| Formula | Symmetry | Case | Functional | Remark | Result |
|---|---|---|---|---|---|
| PtNiSi2 | P4mm | (110) surface, 9.2 Å film | WC | - | theoretical band gap Eg 0.0 eV |
| orthorhombic GaAl2P3 | Imm2, No. 44 | (010) slab, 17.4 Å thick | WC | - | theoretical band gap Eg 1.1 eV |
| WMoO6 | P4mm | - | HSE | - | theoretical largest spacing between adjacent energy levels near the Fermi level 1.217 eV; theoretical energy gap between occupied and unoccupied states 1.217 eV |
| MoFeGa | I4mm | (100) surface, 7.1 Å film | GGA-PBEsol | doubtful | E_vac − EF 4.1 eV |